Computed values

At the r2SCAN level, OsSi<sub>2</sub>P<sub>4</sub> in P1 shows an atomic volume of 16.4 Å^3/atom. According to r2SCAN, NbRh<sub>2</sub>Zn in Fm-3m has an atomic volume of 14.6 Å^3/atom. According to r2SCAN, Ac<sub>4</sub>GeSe<sub>3</sub> in I4/mmm has a magnetic moment per atom of 0.00 μB per atom. At the r²SCAN+rVV10 level, RbY<sub>2</sub>InSe<sub>4</sub> in R-3m shows a bulk elastic modulus of 42 GPa. At the TASK level, ordered OsGe<sub>0.5</sub>Si<sub>0.5</sub> in P2<sub>1</sub> shows a calculated TASK lowest direct band gap minus fundamental band gap of 0.11 eV. According to r2SCAN, a (111)-oriented Ag<sub>12</sub>Cu<sub>4</sub>TeBr<sub>15</sub> surface in I-43m has a surface formation energy of 0.12 J m⁻². At the r2SCAN level, a (012)-oriented AlNbO<sub>3</sub> surface in P2<sub>1</sub> (remark: may be polar) shows a surface formation energy of 1.80 J m⁻². According to r²SCAN+rVV10, a (0001)-oriented CsCu<sub>3</sub>O<sub>2</sub> surface in P-3m1 has a surface formation energy of 0.39 J m⁻². According to r2SCAN, Pd<sub>4</sub>Pt<sub>3</sub>In in C2/m has a magnetic moment per atom of 0.00 μB per atom. According to r2SCAN, Ca<sub>3</sub>AlO in Pm-3m has a bulk elastic modulus of 55 GPa. At the r²SCAN+rVV10 level, PbSn(PO<sub>4</sub>)<sub>2</sub> in P2<sub>1</sub>/c shows a magnetic moment per atom of 0.00 μB per atom. At the r2SCAN level, a (114)-oriented ordered BeSn<sub>0.5</sub>Si<sub>0.5</sub>P<sub>2</sub> surface in I-4 (remark: may be polar) shows a surface formation energy of 1.19 J m⁻².